Simulation summary

compound  symmetry  theory  result
Sr3Cu2Sc2O5S2  I4/mmm  r²SCAN  3d-projected electron count per Cu site in the occupied bands 9.8; Cu 3d-band center vs. VBM (occupied states) -1.88 eV; 3d-projected electron count per Sc site in the occupied bands 1.3; Sc 3d-band center vs. VBM (occupied states) -3.91 eV; 2p-projected electron count per O site in the occupied bands 5.1; O 2p-band center vs. VBM (occupied states) -3.34 eV
NH4NO3-II  -  HSE06  computed band-gap energy 5.2 eV
PuPt5  F-43m  r²SCAN  magnetic moment 0.0 Bohr magnetons per atom
Mg2Ir5BeB2  P4/mbm  r²SCAN  nearest-neighbour Ir–B distance 2.16 angstrom; nearest-neighbour Ir–Be distance 2.47 angstrom; nearest-neighbour Mg–B distance 2.53 angstrom